Computed values

crystal; symmetry; case; functional; remark; result; lab value
ordered In0.5Al0.5N; P3m1; -; PBEsol0; -; "calculated maximum gap around the Fermi energy 2.307 eV; calculated occupied-unoccupied gap 2.307 eV"; In0.5Al0.5N (alloy, wurtzite, P63mc): optical gap 2.56 eV (film, sputtered on sapphire, degenerate n-type 10^20-10^21 cm-3, Burstein-Moss shifted)
MnCoFe4O8; F-43m; -; rigid-ion Morse (force field); -; "Hill shear modulus 62.77 GPa; polycrystalline Young's modulus (Hill) 167.8 GPa; highest Γ-point phonon frequency of the simulation cell 845.2 1/cm; mixing energy relative to CoFe2O4 and MnFe2O4 in the Fd-3m structure 2.609 meV per atom; Poisson's ratio (Voigt–Reuss–Hill average) 0.337; longitudinal sound speed in the polycrystalline material 6.980 km s⁻¹"; -
W; Im-3m; (110) surface, 8.9 Å film; PBEsol; -; γ_surf 3.60 J/m2; W (Im-3m): mean surface energy 2.9 J/m²
dibismuth tritelluride (Bi2Te3); R-3m; isolated sheet, N = 3 layers; HSE03; -; EA 4.43 eV; Bi2Te3 (R-3m): electron affinity 5.2 eV
Re2C; P63/mmc; P substituting for C, 1 in 8; r2SCAN; -; "lattice constant a 2.876 angstrom; c-axis lattice parameter 9.921 angstrom; avg. dopant–NN distance (6 neighbors) 2.265 angstrom; volume change per atom 2.893 %"; -
ordered CdS0.75Se0.25; P-43m; Sb substituting for S (Sb_S), substituted fraction x = 1/12; PBEsol; doubtful: the moment doesn't fit the electron count, so bands are partly filled on this k-mesh; "total spin moment ms of the cell 0.539 μ_B; maximum site-projected spin moment 0.105 μ_B"; -
NiCoFe; P3m1; (11-20) surface plane, 4.9 Å thick film; PBEsol; -; net spin moment 1.73 Bohr magnetons per atom; -
TiZrS3Se; P3m1; Sb substituting for S (Sb_S) (site 3 of 3), substituted fraction x = 1/12; HSEsol; doubtful; "total spin moment ms of the cell 0.000 μ_B; maximum site-projected spin moment 0.000 μ_B"; -
digallium trisulfide (Ga2S3); Imm2; (110) surface plane, 13.7 Å thick film; HSE06; -; EA 3.61 eV; -
ThCo2Si2; I4/mmm; Ga substituting for Si, 1 in 10; r2SCAN; doubtful: the average over energy may be far from the value at the Fermi level itself, and can even change the other way; DOS spin polarization near EF 23.33 %; -
ordered MoS1.5Se0.5; P3m1; neutral S-on-Se antisite (S_Se), 24-atom cell, chemical potentials of the pure elements; MACE-MPA-0+D3(BJ) (machine-learned potential); -; energy of formation -0.50 eV; -
Ta3Al5; P4/mmm; neutral Ta vacancy (site 1 of 3), 32-atom cell, Ta-rich; PBEsol; -; energy of formation 2.17 eV; -
NiCo2Fe; I-4m2; (100) surface plane, 7.0 Å thick film; PBEsol; -; WF 4.77 eV; -
PtVSi; F-43m; (110) surface plane, 6.1 Å thick film; LDA; -; net spin moment 0.21 Bohr magnetons per atom; -
tin(IV) oxide (SnO2); P3_121; (0001) surface plane, 10.4 Å thick film; PBEsol; -; γ_surf 0.61 J/m2; -
perovskite rubidium trifluoromanganate; Pm-3m; -; PBEsol; not the ground state; net spin moment 1.00 Bohr magnetons per atom; -
InSbNi2O6; R3; Zn substituting for Ni (site 1 of 2), 12.5% Zn; LDA; not the ground state; calculated occupied-unoccupied gap 0.000 eV; -
ordered Mg0.25Zn0.75S; Pmn2_1; (100) surface plane, 9.6 Å thick film; PBEsol; -; EA 3.39 eV; -
RuMo; P-6m2; (11-20) surface plane, 8.3 Å thick film; PBE; -; WF 4.15 eV; -
AlGaHgTe4; C2; -; LDA; -; hole effective mass (harmonic mean over directions) 0.196 m_0; -
SnPbSe2Te; R3m; neutral missing Pb atom (V_Pb), 35-atom cell, chemical potentials of the pure elements; rVV10; -; energy of formation 2.06 eV; -
silver gallate (AgGaO2); I-42d; -; PBEsol; -; "lattice constant a 5.056 angstrom; c-axis lattice parameter 8.379 angstrom; density 6.498 g cm⁻³; ⟨dNN⟩ 1.974 angstrom; minimum distance between any two atoms 1.850 angstrom"; -
HgBe3S2Se2; R3m; (11-20) surface plane, 3.6 Å thick film; PBE; -; ionization potential 6.28 eV; -
ordered Hf0.5Ti0.5N; P4/mmm; neutral missing Ti atom (V_Ti), supercell size: 32 atoms; PBEsol; -; near-Fermi-level density of states (DOS, window half-width ≈ 0.4 eV) 0.397 states/eV per atom; -